| Crystal | Space group | Case | Theory | Remark | Result |
|---|---|---|---|---|---|
| Co | Fm-3m | bound vacancy–sulfur pair, ferromagnetic state, 12-fold Co-coordinated S, including the cost of creating the vacancy, H2S as S source and H2 as by-product | PBEsol on rescaled RPBE geometries | not checked against measurements | solution energy (without zero-point energy) 0.36 eV |
| Ni3Si | Pm-3m | aluminum on the silicon site (Al_Si) | r²SCAN | not checked against measurements | solution energy (against bulk Al and bulk Si) 0.05 eV |
| an extra Na atom in amorphous GeS2 | - | charge +1, Fermi level at mid-gap, mean over cells' lowest sites | PBEsol on r²SCAN geometries | not checked against measurements; a learned potential made the glass; the guest binds to a flaw of the glass in some cells; the glass settled further in some cells | solution energy (against bulk Na) -1.77 eV; solution energy (against a free Na atom) -2.92 eV |
| Ni2Al3 | P-3m1 | potassium on the aluminum site (K_Al), energetically preferred site among the inequivalent ones | optB86b-vdW on r²SCAN geometries | not checked against measurements | solution energy (against bulk K and bulk Al) 4.92 eV |
| V2N | P-31m | zirconium on the vanadium site (Zr_V), element-rich limits at μ_i = μ_i(pure element) or where a vacancy formation energy reaches zero, other compounds neglected | optB86b-vdW on r²SCAN geometries | not checked against measurements | solution energy (V-rich, Zr from bulk Zr) 0.53 eV; solution energy (N-rich, Zr from bulk Zr) -1.11 eV |
| boron-doped amorphous silica (4 B per 15 Si, Si30B8O72 supercell) | - | one NH3 molecule, lowest-energy solute site in one amorphous cell, centred 2.09 Å from the nearest atom of the solute-free host, minimum solute–host separation r(N–B) = 1.65 Å | r²SCAN on r²SCAN+rVV10 geometries | not checked against measurements; the glass is a bond-switching model | solution energy (from the free gas, negative if bound) -0.85 eV |
| IrSi | Pnma | germanium on the silicon site (Ge_Si) | PBEsol on r²SCAN geometries | not checked against measurements | solution energy (against bulk Ge and bulk Si) 0.80 eV |
| TiC | Fm-3m | germanium on the titanium site (Ge_Ti), element-rich limits at μ_i = μ_i(pure element) or where a vacancy formation energy reaches zero, other compounds neglected | optB86b-vdW on r²SCAN geometries | not checked against measurements | solution energy (Ti-rich, Ge from bulk Ge) 5.04 eV; solution energy (C-rich, Ge from bulk Ge) 4.17 eV |